Computed values

Within r²SCAN, Hf1 N4 Sc2 Ta1 (P4/mmm, tetragonal) is found to have a net magnetization of 0.00 μ_B/atom.
Within r²SCAN+rVV10, Nd6 Zn5 (Immm, orthorhombic) is found to have a shear elastic modulus of 24 GPa and an E-modulus of 62 GPa.
Within r²SCAN, Rh2 Sc1 Si2 (I4/mmm, tetragonal) is found to have a cell volume per atom of 15.4 Å3/atom.
Within r²SCAN, Hf3 N1 Si3 Ta1 W1 (P-6c2, hexagonal) is found to have a bulk modulus of 213 GPa.
The (001) facet of La5 Tl3 (P4/ncc, tetragonal) was studied in r²SCAN, where its ΔE$_{ads}$ of undissociated CH$_4$ at the r²SCAN level equals -0.18 eV.
Ti2CoAl3 (R-3m) was studied in r²SCAN, where its ρ equals 4.42 g cm⁻³, its formation energy with respect to competing phases equals 74 meV/atom, its crystal binding energy relative to isolated atoms equals 4.58 eV per atom and its N(E$_F$) equals 0.71 per eV per atom.
Within r²SCAN, Ba4 Nb6 O19 (I23, cubic) is found to have a ρ of 5.27 g cm⁻³, a formation energy with respect to competing phases of 52 meV/atom and a crystal binding energy relative to isolated atoms of 6.57 eV per atom.
Bi6 Mg16 O25 (C2/m, monoclinic) was studied in r²SCAN+U, where its formation energy equals -2.47 eV per atom.
N3 Sc1 V3 Zr2 (P4/mmm, tetragonal) was studied in r²SCAN, where its shear elastic modulus equals 131 GPa and its E-modulus equals 324 GPa.
CsTa3Mo6Si18N36 (P-6m2) was studied in r²SCAN, where its net magnetization equals 0.00 μ_B/atom.
Within r²SCAN+rVV10, Ba3 C1 Cs1 F4 N5 (P-42$_1$m, tetragonal) is found to have a net magnetization of 0.00 μ_B/atom.
Within r²SCAN, Mg7Be16N15 (P-31m) is found to have a theoretical energy band gap of 1.81 eV.
Within r²SCAN, PbSb2O6-type SrSb$_2$O$_6$ (P-31m, trigonal) is found to have a shear elastic modulus of 50 GPa and an E-modulus of 130 GPa.
Within HSE, Ba3 Cu1 O7 Sc1 Zr1 (P4/nmm, tetragonal) is found to have a theoretical energy band gap of 3.66 eV.
Within r²SCAN+rVV10, the (001) surface of RuTeS (Pbca) is found to have an ionization potential of 4.65 eV.
Within r²SCAN, ThB2C (R-3m) is found to have a net magnetization of 0.00 μ_B/atom.